DFT results

Crystal; Space group; Functional; Density of states within about 0.4 eV of the Fermi level [states/eV per atom]
BaZnSn intermetallic; Cmcm; optB88-vdW; 0.324